Simulation summary

substitutional Mg on the Ti site in amorphous TiB₂, site-averaged by RPBE on r2SCAN geometries (remark: not checked against measurements; a learned potential made the glass; other atoms move most in some hops; some hops end in hardly any well; sites were chosen for an easy hop of the host's atom) -> vacancy exchange barrier with a neighboring Ti vacancy 0.75 eV, relative activation energy for vacancy hopping vs Ti (barrier difference less binding) -1.05 eV